1. MgZn5O6 (space group Cm): DFT-PBE effective mass of electrons 0.18 mₑ
2. tetragonal lead titanate: DFT-PBEsol (remark: doubtful) effective mass of electrons 0.80 mₑ